Computed values

With HSE, we obtain for a neutral Se-on-Sn antisite in a sheet of TaSn2Se6 (27-atom cell) a work function of 5.2 eV. With optPBE-vdW, we obtain for tetragonal Mo4V5(110) (I4/mmm, No. 139) (d_slab = 6.4 Å) a work function of 4.9 eV. With mBEEF, we obtain for orthorhombic AlGa2Hf2(100) (Fdd2, No. 43) (d_slab = 11.6 Å) a work function of 4.1 eV. With HISS, we obtain for the (111) face of cubic Pd2Si (dipalladium silicide) (Fm-3m, No. 225) (d_slab = 13.1 Å) a work function of 4.4 eV. In the lab, Pd2Si (P-62m) shows a work function of 5.1 eV. Calculations on tetragonal MgSbZr(100) (P4/nmm, No. 129) (d_slab = 10.8 Å) with r²SCAN yield a work function of 3.9 eV. With rev-vdW-DF2, we obtain for a (100) surface slab of Au3BaGe (slab thickness of about 12 Å, indexed in the ordered cell, Au atoms nearest the surface replaced with Ag) a work function of 3.8 eV. With vdW-DF3-opt1, we obtain for cubic AuPd2Zn(110) (Fm-3m, No. 225) (d_slab = 11.0 Å) a work function of 5.2 eV. Calculations on orthorhombic Mo2Ta2W(010) (Fmm2, No. 42) (d_slab = 4.6 Å) with HSE yield a work function of 4.7 eV. With r²SCAN, we obtain for trigonal Ir2RuSi2(10-11) (P-3m1, No. 164) (d_slab = 11.4 Å) a work function of 4.9 eV. With GGA-PBEsol, we obtain for tetragonal InLaMgZn2(100) (I-4m2, No. 119) (d_slab = 8.8 Å) a work function of 3.7 eV. Calculations on orthorhombic AgCuLa2(100) (Pmn2_1, No. 31) (d_slab = 9.4 Å) with r2SCAN+SOC yield a work function of 3.1 eV. Calculations on tetragonal PdPt4Zn5(110) (P4/mmm, No. 123) (d_slab = 4.0 Å) with GGA-PBEsol yield a work function of 4.9 eV. With rVV10, we obtain for a sheet of NbMo3S4Se4 (Cm) (1 layer) a work function of 5.7 eV. Calculations on tetragonal FeRh2Sn(100) (I4/mmm, No. 139) (d_slab = 4.1 Å) with r²SCAN yield a work function of 4.5 eV. Calculations on tetragonal Ag8Ga(110) (I4/mmm, No. 139) (d_slab = 12.1 Å) with rev-vdW-DF2 yield a work function of 4.5 eV. With GGA-PBEsol, we obtain for orthorhombic MgRhSi2(010) (Cmcm, No. 63) (d_slab = 8.9 Å) a work function of 3.7 eV. Calculations on tetragonal BaPdSn3(100) (I4mm, No. 107) (d_slab = 4.9 Å) with r²SCAN yield a work function of 3.8 eV. Calculations on tetragonal Co2FeNi(110) (P4mm, No. 99) (d_slab = 5.2 Å) with r²SCAN yield a work function of 4.6 eV. With GAM, we obtain for orthorhombic AlIrMo(001) (Imma, No. 74) (d_slab = 11.2 Å) a work function of 4.9 eV. Calculations on cubic NbTaW2(110) (Fm-3m, No. 225) (d_slab = 9.1 Å) with HISS yield a work function of 5.0 eV. With GGA-PBEsol, we obtain for trigonal As2Bi2Hf3Zr(11-20) (P3m1, No. 156) (d_slab = 9.8 Å) a work function of 4.0 eV. With DFT-LDA, we obtain for a (001) surface slab of BiO6Pb2Ru (slab thickness of about 8 Å, indexed in the ordered cell, Pb atoms nearest the surface replaced with Sr) a work function of 3.2 eV. With r²SCAN, we obtain for tetragonal Ca4Mg(101) (I4/m, No. 87) (d_slab = 11.1 Å) a work function of 2.7 eV. With MS-PBEl, we obtain for a (110) surface slab of AgAuCaSr (ca. 8 Å thick, outermost silver exchanged for zinc) a work function of 2.6 eV.